Computed values

| formula | space group | case | theory | remark | result |
|---|---|---|---|---|---|
| monoclinic HfO2 | P21/c | La on Hf's site next to interstitial H, charge -1, spin 1/2, about C1 symmetry | r2SCAN on HSE06 geometries | this charge is never the stable one | net spin on all the H atoms 0.01 electrons; net spin on all the Hf atoms 0.64 electrons; net spin on all the La atoms 0.00 electrons; net spin on all the O atoms 0.34 electrons |
| beta-silicon nitride | - | missing nitrogen atom paired with hydrogen at an interstitial site, q = -3, S = 1/2, 3-fold coordinated N site with a mean Si–N distance of 1.74 Å, approximate Cs symmetry | PBEsol on HSE06 geometries | - | net spin on all the H atoms 0.02 electrons; net spin on all the N atoms 0.31 electrons; net spin on all the Si atoms 0.67 electrons |
| Si₂N₂O (disilicon dinitride oxide) | Cmc2₁ | missing silicon atom paired with hydrogen at an interstitial site, charge state -2, total spin 1/2, approximate point group C1 | r2SCAN on HSE06 geometries | - | net spin on all the H atoms 0.00 electrons; net spin on all the N atoms 0.96 electrons; net spin on all the O atoms 0.02 electrons; net spin on all the Si atoms 0.02 electrons |
| low quartz (silica) | - | hydrogen at an interstitial site, charge state 0, total spin 1/2, approximate point group C2 | r2SCAN on HSE06 geometries | this charge is never the stable one | net spin on all the H atoms 0.82 electrons; net spin on all the O atoms 0.18 electrons; net spin on all the Si atoms 0.00 electrons |